Calculated properties

## TaRu3 (P-6m2)
r²SCAN results
plasma energy: 6.2 eV
root mean square Fermi speed: 0.48 ×10⁶ m/s
states of both spins at Fermi level: 0.92 per eV per atom
electron phonon coupling lambda: 1.15
transport electron phonon coupling: 0.86
phonon energy below which half of the transport coupling lies: 16 meV